Calculated properties

diamond cubic Si (Fd-3m), interstitial Cu, neutral, 1 unpaired electron
functional: DFT-r2SCAN
remark: sensitive to a small gap between the defect's levels
isotropic on-site force constant of Cu: 2.9 eV/Å²

alpha-Al2O3 (R-3c, rhombohedral), Cu_i defect, charge state +2, 1 unpaired electron
functional: DFT-PBEsol
remark: sensitive to a small gap between the defect's levels
Cu self-force constant along the softest principal axis: 13.2 eV/Å²
on-site force constant of Cu along the intermediate principal axis: 18.3 eV/Å²
Cu self-force constant along the stiffest principal axis: 27.4 eV/Å²